transition-state theory with Eckart tunneling on r²SCAN-D4//ωB97X-D3(BJ) predicts that the gas-phase protolysis NbCp(CO)4 + HI → NbI(CO)4 + CpH (remark: the same calculation in ωB97M-V missed its lab check on rates) has a common logarithm of the high-pressure limiting rate coefficient in cm³ molecule⁻¹ s⁻¹ at 100 °C of -29.7, a common logarithm of the high-pressure limiting rate coefficient in cm³ molecule⁻¹ s⁻¹ at 200 °C of -26.4, a common logarithm of the high-pressure limiting rate coefficient in cm³ molecule⁻¹ s⁻¹ at 300 °C of -24.2 and a common logarithm of the high-pressure limiting rate coefficient in cm³ molecule⁻¹ s⁻¹ at 400 °C of -22.7.
r2SCAN meta-GGA predicts that Sc on In's site at the inversion domain boundary of the type IDB* on (10-10) in InN [P63mc] (charge 0) has a Bader charge of Sc at the site nearest the fault plane of 1.91 e, a distance between scandium and its closest atom, for Sc on the site nearest the fault plane of 2.102 angstrom, a scandium Bader net charge away from the fault (bulk-like site) of 1.92 e, a nearest-neighbor distance of Sc far from the fault of 2.107 angstrom and a relaxation volume far from the fault of -2.5 Å³.
DD-PBE0 on HSE06 geometries predicts that the N-Zr pair (N_O–Zr_Al) in alpha-aluminium oxide (charge -1, spin 1/2, about C1 symmetry, nucleus: O with 3 Al at 1.80 to 1.95 Å and 1 Zr at 2.09 Å, 2.09 Å from the atom with the most spin) has a ¹⁷O A_iso of -1.24 MHz, an A_dip(¹⁷O) (A∥ = A_iso + 2A_dip) of -6.43 MHz, a ¹⁷O quadrupolar coupling constant C_Q of 2.29 MHz and a net unpaired spin inside the atomic Voronoi polyhedron of 0.070 electrons.
RPBE//rev-vdW-DF2 gives Al(CH3CH(CH2)CH3)3 adsorbed on Al-terminated RuAl(100) precovered with 1.9 tmm per nm² (1.61 nm² cell, tmm: trimethylenemethane) (remark: the same calculation in rev-vdW-DF2 missed its lab check on clean surfaces; it binds differently on the clean surface) a ΔΔE_ads vs. clean surface (positive = weaker binding) of 0.37 eV.